Calculated properties

PBEsol run on InAlS2 in Cc finished: formation energy = -0.8 eV per atom
PBEsol run on Ag2MnGeS4 in I-4 finished: magnetic moment = 0.0 μB per atom